Tl2CoSnTe4 in I-42m; PBEsol+DMFT; largest long-lived d-shell local moment in the paramagnetic state 2.849 μB; largest unscreened (instantaneous) d-shell local moment 2.890 μB
Cr3Ir in Pm-3n; SCAN (remark: doubtful: the average over energy may be far from the value at the Fermi level itself, and can even change the other way); N(E) within ~0.2 eV of E_F 1.236 states/eV per atom
pre-perovskite PbTiO3 in I4/m; r2SCAN-L; theoretical E_g^dir 2.425 eV
Nb2V2Cr6CoNi in P2/m; PBEsol; V/N 13 Å3/atom